Calculated properties

[PBEsol] rhombohedral Mg2TiGeO6 (space group R3, No. 146), point defect Ga(Ti), substitution level 1/4: total magnetic moment per cell = 0.998 μB, highest spin magnetic moment among all atomic sites = 0.085 μB
[rev-vdW-DF2] orthorhombic ScHO2 (space group Cmc2_1, No. 36), free-standing 2D crystal, 1-layer: conduction-band effective mass = 0.86 m₀
[PBEsol] rhombohedral Mg2SSe (11-20) (space group R-3m, No. 166), slab thickness = 3.8 Å: mean nearest-neighbour distance = 2.416 angstrom, height difference between the highest and lowest nuclei in the film = 2.451 angstrom, minimum nearest-neighbour distance = 2.386 angstrom
[PBE] β-carborundum (110), 10.8 Å slab, dangling bonds saturated with H: ionization energy = 5.09 eV
[rVV10] trigonal LiCuClBr (11-20) (space group P3m1, No. 156), slab thickness = 15.5 Å: calculated direct gap E_g,dir = 1.807 eV
[r2SCAN+rVV10] monoclinic TaVO5 (010) (space group P2_1/m, No. 11), slab thickness = 9.3 Å: calculated direct gap E_g,dir = 1.521 eV
[PBE] rhombohedral Ta3MoS6 (space group R3, No. 146): density of electronic states g(E) within roughly 0.4 eV on either side of the Fermi level = 0.523 states/eV per atom
[optB88-vdW] trigonal MoReS3Te (space group P3m1, No. 156): density of electronic states g(E) within roughly 0.4 eV on either side of the Fermi level = 0.317 states/eV per atom
[PBEsol] orthorhombic WMoSi4 (space group Cmmm, No. 65): wavenumber of the lowest-lying optical phonon at the Brillouin zone centre (negative if imaginary) = 174.8 cm-1
[vdW-DF-C09] MgPbCSe (space group R3m), (11-20) surface, 5.9 Å film (remark: doubtful: the cells may differ in a second way, such as a distortion that only some of them made, so their differences needn't come from the stated change): electron affinity = 3.75 eV
[PET-MAD-S 1.6 (machine-learned potential)] rhombohedral CdZnTe2 (11-20) (space group R3m, No. 160), slab thickness = 4.5 Å: γ_surf = 0.25 J m-2
[PBE+D3(BJ)] monoclinic BiSb3SeTe5 (space group Cm, No. 8): atomic volume = 31.2 Å³ per atom
[PBE] rhombohedral GaInAsBi (11-20) (space group R3m, No. 160), slab thickness = 4.5 Å: calculated direct gap E_g,dir = 1.339 eV
[r2SCAN+rVV10] orthorhombic NaGe2N3 (110) (space group Cmc2_1, No. 36), slab thickness = 15.1 Å: calculated electronic band gap = 2.61 eV
[revPBE] rhombohedral PdPtTe2 (11-20) (space group R3m, No. 160), slab thickness = 8.0 Å (remark: doubtful: it includes the strain energy of another functional's geometry): γ_surf = 0.43 J m-2
[LDA] orthorhombic BaTaNb2O6 (space group Amm2, No. 38), neutral point defect Nb(i), supercell of 30 atoms: density of electronic states g(E) within roughly 0.4 eV on either side of the Fermi level = 0.335 states/eV per atom